Simulation summary

At the DFT-r2SCAN level, tetragonal Li$_{3}$Ba$_{3}$BeB$_{23}$ (P4mm, No. 99) shows a formation energy from the elements of -0.35 eV/atom.